{"formula": "Fm-3m SrO(100) on R-3m LiRhO2(0001)", "xc": "r²SCAN+rVV10 with HSE06 band edges", "valence band discontinuity ΔEv (positive if higher in SrO) [eV]": -0.266, "conduction band discontinuity ΔEc (positive if higher in SrO) [eV]": 1.13}
{"formula": "tetragonal Ba4As2O(110)/hexagonal CaAgAs(10-10) stack", "xc": "r²SCAN+rVV10", "work of separation W_sep [J/m²]": 1.02, "minimum atom–atom distance between film and substrate [angstrom]": 2.24, "potential step due to the interface dipole [eV]": -1.14}
{"formula": "hexagonal MgTe(10-10)/tetragonal La2O2Te(101) stack", "xc": "r²SCAN+rVV10", "work of separation W_sep [J/m²]": 0.702, "minimum atom–atom distance between film and substrate [angstrom]": 1.95, "potential step due to the interface dipole [eV]": 3.00}
{"formula": "hexagonal InN(10-10)/orthorhombic CaSnO3(010)", "xc": "r²SCAN+rVV10 with HSE06 band edges", "valence band discontinuity ΔEv (positive if higher in InN) [eV]": 1.90, "conduction band discontinuity ΔEc (positive if higher in InN) [eV]": -1.63}
{"formula": "cubic Ag(111)/tetragonal SnO2(101) stack, lattice match 3", "xc": "r²SCAN+rVV10", "minimum atom–atom distance between film and substrate [angstrom]": 2.28, "potential step due to the interface dipole [eV]": -1.24}
{"formula": "cubic Pd(100)/monoclinic Ga2O3(100) stack, lattice match 2", "xc": "r²SCAN+rVV10", "minimum atom–atom distance between film and substrate [angstrom]": 2.31, "potential step due to the interface dipole [eV]": 0.435}
{"formula": "R-3m Bi2GeTe4(0001) on P21/m PbTi3O7(001)", "xc": "r²SCAN+rVV10", "work of separation W_sep [J/m²]": 0.311, "minimum atom–atom distance between film and substrate [angstrom]": 3.19, "potential step due to the interface dipole [eV]": -0.199}
{"formula": "Pna21 BiInO3(100) on P4mm BaTiO3(110)", "xc": "r²SCAN+rVV10 with HSE06 band edges", "valence band discontinuity ΔEv (positive if higher in BiInO3) [eV]": 0.218, "conduction band discontinuity ΔEc (positive if higher in BiInO3) [eV]": 0.772}
{"formula": "cubic GaAs(110)/hexagonal WSe2(0001) stack", "xc": "r²SCAN+rVV10", "work of separation W_sep [J/m²]": 0.253, "minimum atom–atom distance between film and substrate [angstrom]": 3.50, "potential step due to the interface dipole [eV]": 0.0210}
{"formula": "Pt3Si gate on a-ZrO2", "xc": "r2SCAN", "remark": "a learned potential made the glass; this method failed a lab check: effective work function on HfO₂", "Φm,eff [eV]": 4.80}
{"formula": "Mg3Zn3In2N2S6", "sg": "Pca2_1, no. 29", "xc": "r2SCAN", "E_form [eV per atom]": -0.97}
{"formula": "tetragonal CuGaSe2(110)/tetragonal ZnGeP2(110) stack", "xc": "r²SCAN+rVV10", "work of separation W_sep [J/m²]": 1.58, "minimum atom–atom distance between film and substrate [angstrom]": 2.20, "potential step due to the interface dipole [eV]": -0.122}
{"formula": "Rh–In2AsP(110) interface", "xc": "r2SCAN", "γ_int [J/m²]": -0.547}
{"formula": "cubic LiF(100)/tetragonal SrCu2O2(101) stack", "xc": "r²SCAN+rVV10", "work of separation W_sep [J/m²]": 0.558, "minimum atom–atom distance between film and substrate [angstrom]": 1.87, "potential step due to the interface dipole [eV]": 0.153}
{"formula": "Hf6PtSb2", "sg": "P-62m", "xc": "r2SCAN", "shear modulus of elasticity [GPa]": 72, "Young modulus [GPa]": 184}
{"formula": "cubic AlSb(110)/orthorhombic CsS(101) stack", "xc": "r²SCAN+rVV10", "work of separation W_sep [J/m²]": 0.511, "minimum atom–atom distance between film and substrate [angstrom]": 2.30, "potential step due to the interface dipole [eV]": 2.43}
{"formula": "cubic KMgF3(110)/cubic HfO2(110)", "xc": "r²SCAN+rVV10 with HSE06 band edges", "valence band discontinuity ΔEv (positive if higher in KMgF3) [eV]": -2.76, "conduction band discontinuity ΔEc (positive if higher in KMgF3) [eV]": 1.61}
{"formula": "palladium tin oxide PdSn5O12", "sg": "P2/m, no. 10", "xc": "r2SCAN", "theoretical density [g/cm³]": 6.95, "energy relative to competing phases [meV per atom]": 14, "cohesive energy per atom [eV per atom]": 4.65}
{"formula": "Ba2BN2F", "sg": "R-3m, no. 166", "xc": "PBEsol", "magnetic moment [μB per atom]": 0.00}
{"formula": "tetragonal InGaSb2(100) [zincblende (110)]/monoclinic Y2SiO5(20-1) stack", "xc": "r²SCAN+rVV10", "work of separation W_sep [J/m²]": 0.604, "minimum atom–atom distance between film and substrate [angstrom]": 1.87, "potential step due to the interface dipole [eV]": 0.958}
{"formula": "cubic NaCl(100)/cubic Ge(100) stack, lattice match 3", "xc": "r²SCAN+rVV10", "work of separation W_sep [J/m²]": 0.280, "minimum atom–atom distance between film and substrate [angstrom]": 2.56, "potential step due to the interface dipole [eV]": -0.923}
{"formula": "Pa2HfSiN2", "sg": "I41/amd", "case": "temperature: 300", "xc": "r2SCAN", "remark": "without scattering by electrons; metallic, and in good metals electrons carry most of the heat; the lattice part leaves out scattering by electrons, so may be too high", "lattice contribution to the thermal conductivity at 300 K (directional average, single isotope per element, r2SCAN + BTE) [W/(m·K)]": 40.96}
{"formula": "TiNBr on In2Se3-oct", "xc": "HSE06 with r²SCAN's spin-orbit shift", "calculated bandgap of In2Se3-oct [eV]": 1.50, "calculated bandgap of TiNBr [eV]": 1.60}
{"formula": "cubic TaC(100) on top of cubic BeSe(110), lattice match 2", "xc": "r²SCAN+rVV10 with HSE06 band edges", "remark": "this method failed a lab check: a barrier's change between two metals on one substrate", "n-SBH [eV]": 1.40, "p-SBH [eV]": 1.93}
{"formula": "hexagonal Mg(0001)/hexagonal Lu(0001) stack", "xc": "r²SCAN+rVV10", "work of separation W_sep [J/m²]": 2.00, "minimum atom–atom distance between film and substrate [angstrom]": 3.06, "contact potential difference [eV]": 0.310}
{"formula": "titanium silicide Ti3Si", "sg": "Pnma, no. 62", "xc": "r2SCAN", "shear modulus of elasticity [GPa]": 64, "Young modulus [GPa]": 164}
{"formula": "hexagonal Ti(0001)/orthorhombic CsPbBr3(010) stack", "xc": "r²SCAN+rVV10", "minimum atom–atom distance between film and substrate [angstrom]": 2.51, "potential step due to the interface dipole [eV]": -0.353}
{"formula": "Fm-3m Ca(100) on Cmcm CrB(010)", "xc": "r²SCAN+rVV10", "work of separation W_sep [J/m²]": 2.09, "minimum atom–atom distance between film and substrate [angstrom]": 2.54, "contact potential difference [eV]": -2.18}
{"formula": "NiGa on CdSe(10-10)", "xc": "r2SCAN", "γ_int [J/m²]": 0.957}
{"formula": "cubic SrTiO3(100)/tetragonal LaSF(001)", "xc": "r²SCAN+rVV10 with HSE06 band edges", "valence band discontinuity ΔEv (positive if higher in SrTiO3) [eV]": -0.133, "conduction band discontinuity ΔEc (positive if higher in SrTiO3) [eV]": 0.849}
{"formula": "I4/mmm La2BiO2(103) on R-3m CdCN2(11-20)", "xc": "r²SCAN+rVV10", "minimum atom–atom distance between film and substrate [angstrom]": 2.20, "potential step due to the interface dipole [eV]": 0.0620}
{"formula": "tetragonal In(110) on top of cubic LiBr(100)", "xc": "r²SCAN+rVV10 with HSE06 band edges", "remark": "this method failed a lab check: a barrier's change between two metals on one substrate", "n-SBH [eV]": 2.86, "p-SBH [eV]": 3.27}